Calculated properties

Within DFT (PBEsol), a neutral Ga interstitial in YGa5Al (P4/mmm) (28-atom cell) is found to have a density of states within about 0.4 eV of the Fermi energy of 0.384 states/eV per atom.